Simulation summary

| formula | space group | functional | plasma energy ħω_p [eV] | rms Fermi velocity ⟨v_F²⟩^(1/2) [×10⁵ m/s] | λ × ρ0 [×10⁻¹⁶ Ω m²] | minimum plasma energy ħω_p [eV] | maximum Drude plasma frequency [eV] | ρλ along the most favorable axis [×10⁻¹⁶ Ω m²] |
|---|---|---|---|---|---|---|---|---|
| In6GaBi4 | P-6m2 | r2SCAN+rVV10 | 4.37 | 6.98 | 20.1 | 3.71 | 5.45 | 13.1 |